Simulation summary

Q: What does r2SCAN on HSE06 geometries give for interstitial H next to interstitial N in monoclinic HfO2 (P21/c) (charge -1, spin 1/2, about C1 symmetry, nucleus: O with 1 N at 2.06 Å, 3 Hf at 2.09 to 2.15 Å and 1 H at 2.26 Å, 2.06 Å from the atom with the most spin) (remark: this charge is never the stable one)?
A: The quadrupolar coupling constant χ of oxygen-17 is -2.90 MHz and the Voronoi spin population of the atom is 0.328 electrons.

Task: estimate the r2SCAN on HSE06 geometries result for the Pt_i defect in α-quartz SiO2 (charge -1, spin 1/2, about C1 symmetry, nucleus: O with 2 Si at 1.60 to 1.63 Å, 3.17 Å from the atom with the most spin) (remark: this charge is never the stable one).
Answer: quadrupolar coupling constant χ of oxygen-17 -5.38 MHz and Voronoi spin population of the atom 0.018 electrons